Computed values

When a (001) thin film of InP (indium phosphide) (thickness ≈ 14 Å, B substituted for the outermost In) is calculated with DFT-LDA (remark: doubtful), the density of states within about 0.2 eV of the Fermi level is 0.445 states/eV per atom.

When ScVAs$_2$Br$_2$ [Pm] is calculated with rev-vdW-DF2, the theoretical smallest direct gap is 0.645 eV.